ZrVN [P3m1]
functional: r²SCAN
ρ0 × λ (∥ c): 19.48 10⁻¹⁶ Ω m²

Ag3Au2Zn [P4/mmm], on the lattice of Mg3Au2Zn
functional: PBEsol
ρ0 × λ (∥ c): 10.16 10⁻¹⁶ Ω m²

TaVB4 [P6/mmm]
functional: PBEsol
ρ0 × λ (∥ c): 7.968 10⁻¹⁶ Ω m²

Cd5Ag [P4/mmm]
functional: PBEsol
ρ0 × λ (∥ c): 8.248 10⁻¹⁶ Ω m²

Hf2CuH2 [I4/mmm], on the lattice of Hf2PdH2
functional: PBEsol
ρ0 × λ (∥ c): 12.69 10⁻¹⁶ Ω m²

BaAu2GaGe [I-4m2]
functional: r²SCAN
ρ0 × λ (∥ c): 33.98 10⁻¹⁶ Ω m²

NiCu2Al3 [P-3m1]
functional: r²SCAN
ρ0 × λ (∥ c): 12.95 10⁻¹⁶ Ω m²

ZnAl [R-3m]
functional: PBEsol
ρ0 × λ (∥ c): 6.089 10⁻¹⁶ Ω m²

Sr2Zn [I4/mmm]
functional: PBEsol
ρ0 × λ (∥ c): 21.85 10⁻¹⁶ Ω m²
Poisson's ratio from the Hill-averaged bulk and shear moduli: 0.203
aggregate compressional wave velocity VP: 3.271 km/s
aggregate shear-wave velocity VS: 1.996 km/s
Debye temperature derived from elastic moduli: 200.1 K

LaAuZn2Sn [I4mm]
functional: r²SCAN
ρ0 × λ (∥ c): 17.59 10⁻¹⁶ Ω m²

CuAuSn [R-3m]
functional: r²SCAN
ρ0 × λ (∥ c): 12.36 10⁻¹⁶ Ω m²

PdNiGe [P4/nmm]
functional: PBEsol
ρ0 × λ (∥ c): 32.07 10⁻¹⁶ Ω m²

NiCo2SiGe [P-6m2], at 6 GPa
functional: PBEsol
ρ0 × λ (∥ c): 15.41 10⁻¹⁶ Ω m²

Mg2YAg3 [P4/mmm]
functional: r²SCAN
ρ0 × λ (∥ c): 12.63 10⁻¹⁶ Ω m²

ScPt2In [P4/mmm]
functional: r²SCAN
ρ0 × λ (∥ c): 105.0 10⁻¹⁶ Ω m²

HfTaB4 [P6/mmm]
functional: PBEsol
ρ0 × λ (∥ c): 9.731 10⁻¹⁶ Ω m²